First-principles data

Q: What does RPBE//rev-vdW-DF2 give for the reaction Co(iPr-dad)2* → Co(CH3CH(CH3)NCHCNCH(CH3)CH3)(iPr-dad)* + H* on Si-terminated CoSi2(111) precovered with 6.1 H per nm² (1.49 nm² cell, iPr-dad: 1,4-diisopropyl-1,4-diazabutadiene) (remark: the reactant is unbound in this method, so this means little)?
A: The activation barrier relative to the adsorbed reactant is 1.28 eV.

Task: estimate the r2SCAN on r2SCAN+rVV10 geometries result for the reaction Si-O + NH3 → Si-NH2 + H-O of one molecule with one Si-O bond in amorphous La2Si2O7 (at one 1.62 Å bond picked for a low transition state, with the attacked Si bonded to 4 O, and the leaving O to 1 Si and 2 La at angles of 85° and 125° to the bond) (remark: not checked against measurements; a learned potential made the glass; other bonds change too; the search is unsure in glasses with a metal).
Answer: encounter complex energy relative to the infinitely separated molecule and glass -0.84 eV

Q: What does DD-PBE0 on HSE06 geometries give for the W–vacancy complex (W_Hf–V_O) in monoclinic HfO2 [P21/c] (charge 0, spin 1, on the O site with 4 Hf at a mean 2.20 Å, about C1 symmetry, nucleus: W with 6 O at 2.06 to 2.19 Å, part of the defect and with the most spin)?
A: The local spin population from Voronoi analysis is 1.590 electrons.

Q: What does r2SCAN+rVV10 give for the etch step (*Si)(*SiH)2SiH + H2O2(g) → (*Si)(*SiH)2Si(OH) + H2O(g) (H2O2 replacing H) on Si(110) with a monolayer of H (one on each outermost Si atom) (1.25 nm² supercell) (remark: its k-points omit Γ, so the gap may be too wide)?
A: The calculated pre-reaction bandgap of the thin slab with surface states is 2.07 eV and the calculated gap between the highest occupied and lowest unoccupied levels of the thin slab, surface states included, after the step and loss of any gaseous product is 2.07 eV.